Task: estimate the LAK with a full core hole on r2SCAN geometries result for the mean spectrum of 8 random O atoms in a-InGaZnO₄ obtained at a quenching rate of 3 K ps⁻¹ (defect-free, melt-quenched sample 3, broadened by 1 eV, energy scale aligned to the experimental peak of ZnO) (remark: such values missed their lab check; a learned potential made the glass).
Answer: onset of the O K-edge absorption (where the cross-section reaches 0.25 Mb) 532.17 eV, centroid of the O K-edge absorption (over 528 to 548 eV) 538.62 eV and peak energy of the O K-edge absorption (the only peak) 534.6 eV